Task: estimate the r2SCAN result for tetragonal Ag2MgSiS4 (I-42m).
Answer: clamped-ion permittivity ε∞ computed with the r2SCAN functional 5.31